Computed values

r²SCAN gives Zn$_{2}$Sn$_{2}$AsP$_{3}$ (210) (C2) a surface energy γ of 0.82 J/m².
r²SCAN predicts that Mg$_{2}$Ni$_{3}$Pt (P6$_{3}$/mmc) has a V/N of 13.8 Å³ per atom.
r2SCAN+rVV10 predicts that ZrNiGe (20$\bar{2}$1) (P$\bar{6}$2m) (spin polarization neglected) has a surface energy γ of 2.06 J/m².
GGA-PBEsol predicts that Hg$_{3}$Ti$_{6}$N$_{4}$ (0001) (P6$_{3}$/mmc) has a work function of 4.61 eV.
r²SCAN predicts that Sc$_{4}$Ru$_{2}$ZnGa (101) (P4/mmm) has a surface energy γ of 1.60 J/m².
r2SCAN+rVV10 predicts that Rb2PtSnSe4 (I4/mcm) has a K$_{0}$ of 27 GPa.
PBE0 predicts that CaMgW$_{2}$O$_{8}$ (P2$_{1}$/c) has a formation enthalpy of -2.52 eV atom⁻¹.
r²SCAN gives Sc$_{3}$Mn$_{3}$Al$_{7}$Si$_{5}$ (P6$_{3}$/mmc) a calculated band-gap energy of 0.00 eV.
r2SCAN+rVV10 predicts that SrLaInS4 (P21) has a G-modulus of 23 GPa and an elastic modulus of 58 GPa.
r²SCAN gives HfFeAl (P$\bar{6}$2m) a maximum local magnetic moment of 1.97 Bohr magnetons, a saturation magnetisation μ_0M_s of 0.07 T and an absolute spin polarisation at the Fermi level of 5 %.
r2SCAN+rVV10 predicts that BiIn$_{2}$O$_{3}$F$_{3}$ (131) (P2$_{1}$/c) has a surface energy γ of 0.74 J/m².
r2SCAN+rVV10 predicts that BaTe3 (P-421m) has a formation enthalpy of -1.08 eV atom⁻¹.
r²SCAN gives HfZrO$_{4}$ (P2/c) a formation enthalpy of -3.73 eV atom⁻¹.
GGA-PBEsol predicts that Li3Bi3Te2O12 (Ia-3d) has a ρ$_{calc}$ of 7.32 g/cm^3 and an E$_{compound}$ − E$_{competing}$ phases of -30 meV atom⁻¹.
r2SCAN+rVV10, averaged at 300 K gives monoclinic In$_{2}$Ge$_{2}$O$_{7}$ an average effective mass of holes of 3.08 mₑ.
r²SCAN predicts that Cr3Si-type Nb$_{3}$Sb (221) has a surface energy γ of 2.15 J/m².
RPA, on RPBE's structures gives the (001) surface of Sc2HfTiIr4 (Pm) a RPA adsorption energy of CO of -1.59 eV.
r²SCAN predicts that MnHfN$_{2}$ (210) (Pna2$_{1}$) has a surface energy γ of 1.78 J/m².
r2SCAN+rVV10 predicts that VMnP (112) (Pnma) has a work function of 4.27 eV.
r²SCAN predicts that NiCu$_{2}$Zn (P4/mmm) has a ρ$_{calc}$ of 9.07 g/cm^3, an E$_{compound}$ − E$_{competing}$ phases of 5 meV atom⁻¹, a cohesion energy of 3.59 eV atom⁻¹ and an electronic DOS g(E$_{F}$) of 0.25 per eV per atom.
r2SCAN+U gives CoMnO$_{2}$ (I$\bar{4}$2d) an OH adsorption free energy of 0.56 eV.
r2SCAN+rVV10 predicts that MoAs$_{2}$Te$_{2}$ (11$\bar{2}$0) (P3m1) has a surface energy γ of 1.04 J/m².
HSE predicts that Bi$_{3}$SbO$_{8}$ (P$\bar{1}$) has a formation enthalpy of -1.12 eV atom⁻¹.
r²SCAN predicts that HfZr$_{2}$V$_{2}$MnGe$_{3}$ (Pmmn) has a ρ$_{calc}$ of 7.98 g/cm^3, an E$_{compound}$ − E$_{competing}$ phases of 16 meV atom⁻¹, a cohesion energy of 5.37 eV atom⁻¹ and an electronic DOS g(E$_{F}$) of 0.37 per eV per atom.
r²SCAN predicts that Au$_{4}$Hf$_{3}$O$_{8}$ (11$\bar{2}$0) (R$\bar{3}$m) has an ionization potential of 5.61 eV.
r²SCAN predicts that ScPaHf$_{23}$Si$_{7}$O$_{64}$ (P1) has a V/N of 10.7 Å³ per atom.
LDA predicts that the (10-10) surface of γ-MoC (P-6m2) has a surface energy γ of 3.43 J/m².
r²SCAN gives Ni$_{3}$Ga$_{2}$Si (P$\bar{3}$m1) a formation enthalpy of -0.35 eV atom⁻¹.
r²SCAN gives Nb$_{2}$InC (R$\bar{3}$m) an E$_{compound}$ − E$_{competing}$ phases of 49 meV atom⁻¹ and an electronic DOS g(E$_{F}$) of 0.43 per eV per atom.
r²SCAN predicts that CuNb$_{2}$O$_{6}$ (Pbcn) has a ρ$_{calc}$ of 5.62 g/cm^3, an E$_{compound}$ − E$_{competing}$ phases of 6 meV atom⁻¹ and a cohesion energy of 6.17 eV atom⁻¹. Measurements on CuNb2O6 (phase not stated) find a density of 5.6 g/cm³.
r2SCAN+U predicts that LiAlCr$_{2}$V$_{2}$O$_{8}$ (Imm2) has a maximum local magnetic moment of 2.37 Bohr magnetons, a saturation magnetisation μ_0M_s of 0.17 T and an E(lowest non-FM order) − E(FM) of -60 meV per magnetic atom.
rev-vdW-DF2 gives Bi$_{2}$Se$_{3}$ (C2/c) a magnetic moment per atom of 0.00 μB per atom.